At the r²SCAN+rVV10 level, WMo3Se4S4 (space group P-6m2) shows an electrons per atom (filled shells, W 5d) of 5.0, a band centre from the valence band top (filled shells, W 5d) of -3.00 eV, an electrons per atom (filled shells, Mo 4d) of 5.2, a band centre from the valence band top (filled shells, Mo 4d) of -3.52 eV, an electrons per atom (filled shells, Se 4p) of 4.2 and a band centre from the valence band top (filled shells, Se 4p) of -3.48 eV.
According to r2SCAN meta-GGA, NaRe2O2F6 (space group C2/m, #12) has an electrons per atom (filled shells, Re 5d) of 4.4, a band centre from the Fermi level (filled shells, Re 5d) of -5.27 eV, an electrons per atom (filled shells, O 2p) of 4.7, a band centre from the Fermi level (filled shells, O 2p) of -5.77 eV, an electrons per atom (filled shells, F 2p) of 5.5 and a band centre from the Fermi level (filled shells, F 2p) of -6.27 eV.
According to r2SCAN meta-GGA, Rh5In3 (space group Cmmm, #65) has an electrons per atom (filled shells, Rh 4d) of 8.4, a band centre from the Fermi level (filled shells, Rh 4d) of -2.20 eV, an electrons per atom (filled shells, In 5s) of 1.0, a band centre from the Fermi level (filled shells, In 5s) of -6.54 eV, an electrons per atom (filled shells, In 5p) of 2.0 and a band centre from the Fermi level (filled shells, In 5p) of -3.74 eV.
According to r²SCAN+rVV10, C3H13CaO11P (space group P21, #4) has an electrons per atom (filled shells, O 2p) of 4.9 and a band centre from the valence band top (filled shells, O 2p) of -3.26 eV.
According to r2SCAN meta-GGA, FeCoNiAl (space group F-43m, #216) has an electrons per atom (filled shells, Fe 3d) of 6.6, a band centre from the Fermi level (filled shells, Fe 3d) of -3.85 eV, an electrons per atom (filled shells, Co 3d) of 7.8, a band centre from the Fermi level (filled shells, Co 3d) of -2.93 eV, an electrons per atom (filled shells, Ni 3d) of 8.8 and a band centre from the Fermi level (filled shells, Ni 3d) of -2.90 eV.
According to r2SCAN meta-GGA, Pd3SbP (space group P21/c, #14) has an electrons per atom (filled shells, Pd 4d) of 9.3, a band centre from the Fermi level (filled shells, Pd 4d) of -3.58 eV, an electrons per atom (filled shells, Sb 5s) of 1.7, a band centre from the Fermi level (filled shells, Sb 5s) of -9.68 eV, an electrons per atom (filled shells, Sb 5p) of 3.3 and a band centre from the Fermi level (filled shells, Sb 5p) of -3.96 eV.
According to r²SCAN+rVV10, K3AgPu2Se6 (space group C2/m) has an electrons per atom (filled shells, K 3p) of 6.0, a band centre from the valence band top (filled shells, K 3p) of -13.43 eV, an electrons per atom (filled shells, Ag 4d) of 9.9, a band centre from the valence band top (filled shells, Ag 4d) of -2.83 eV, an electrons per atom (filled shells, Pu 6d) of 2.4 and an electrons per atom (filled shells, Pu 5f) of 5.1.
At the r2SCAN meta-GGA level, CeHf2N4 (space group Cmcm, #63) shows an electrons per atom (filled shells, N 2p) of 4.0 and a band centre from the Fermi level (filled shells, N 2p) of -2.62 eV.
At the r2SCAN meta-GGA level, SrCa2RhIn (space group P4/mmm, #123) shows an electrons per atom (filled shells, Rh 4d) of 8.9, a band centre from the Fermi level (filled shells, Rh 4d) of -2.09 eV, an electrons per atom (filled shells, In 5s) of 1.5, a band centre from the Fermi level (filled shells, In 5s) of -5.34 eV, an electrons per atom (filled shells, In 5p) of 3.0 and a band centre from the Fermi level (filled shells, In 5p) of -1.54 eV.
According to r2SCAN meta-GGA, BaPtZnSn2 (space group P4/nmm, #129) has an electrons per atom (filled shells, Sn 5s) of 1.6, a band centre from the Fermi level (filled shells, Sn 5s) of -7.45 eV, an electrons per atom (filled shells, Sn 5p) of 3.3 and a band centre from the Fermi level (filled shells, Sn 5p) of -2.71 eV.
According to r²SCAN+rVV10, Ba2Au4BiSb3 (space group P-4m2) has an electrons per atom (filled shells, Ba 5p) of 6.0, a band centre from the Fermi level (filled shells, Ba 5p) of -13.91 eV, an electrons per atom (filled shells, Au 5d) of 9.7, a band centre from the Fermi level (filled shells, Au 5d) of -4.84 eV, an electrons per atom (filled shells, Bi 6s) of 1.9 and a band centre from the Fermi level (filled shells, Bi 6s) of -11.18 eV.
According to r2SCAN meta-GGA, Au4Ga3Sn3 (space group P3m1, #156) has an electrons per atom (filled shells, Sn 5s) of 1.6, a band centre from the Fermi level (filled shells, Sn 5s) of -7.16 eV, an electrons per atom (filled shells, Sn 5p) of 2.5 and a band centre from the Fermi level (filled shells, Sn 5p) of -3.65 eV.